Q: What does BLYP give for trigonal K2NaRhH6 in P-3m1, no. 164?
A: The mean electron mass is 0.83 electron masses.

Q: What does GAM give for trigonal RbNaZn2Sb2 in P-3m1, no. 164?
A: The mean electron mass is 0.03 electron masses.

Q: What does rVV10 give for Ca4I5Cl3 in Cm (remark: doubtful)?
A: The mean electron mass is 1.04 electron masses.

Q: What does PBEsol give for rhombohedral Ba2AuAs in R-3m, no. 166?
A: The mean electron mass is 0.23 electron masses.

Q: What does PBEsol give for AgBF4 in Cmcm?
A: The mean electron mass is 0.63 electron masses.

Task: estimate the r2SCAN result for tetragonal ordered ZnSe0.125Te0.875 in P-42m, no. 111.
Answer: mean electron mass 0.12 electron masses

Q: What does PBEsol give for Ba2Se3S in P1 (remark: doubtful)?
A: The mean electron mass is 0.08 electron masses.

Q: What does r2SCAN give for tetragonal Al2CO in P-4m2, no. 115?
A: The mean electron mass is 0.28 electron masses.

Task: estimate the HSE06+D3(BJ) result for triclinic PtGe3S4Se2Te2 in P1, no. 1.
Answer: mean electron mass 0.42 electron masses

Q: What does r2SCAN give for orthorhombic Hf2TiRu3Fe3Si3 in Imm2, no. 44 (remark: doubtful)?
A: The mean electron mass is 1.07 electron masses.

Q: What does LDA give for YWN3 in Pm?
A: The mean electron mass is 0.35 electron masses.

Q: What does r2SCAN+D3(BJ) give for tetragonal Ca2GaSbO6 in I4/m, no. 87?
A: The mean electron mass is 0.35 electron masses.